DFT results

According to DFT (r2SCAN), tetragonal La2Au4InSi3 in P-4m2 has an absorptive part ε_2 of the interband dielectric function averaged from 800 to 2500 nm of 22.
According to DFT (r2SCAN), cubic Zn2Pt2O7 in Fd-3m has a total magnetic moment per atom of 0.2 μB/atom.
According to DFT (r2SCAN), monoclinic La4RuIn2 in P2_1/m has a mean Bader effective charge Q_B of La of 1.04 e, a mean Bader effective charge Q_B of Ru of -1.63 e and a mean Bader effective charge Q_B of In of -1.26 e.
According to DFT (r2SCAN), cubic RuPtCuSi in F-43m has a computed band gap including spin-orbit coupling of 0.00 eV.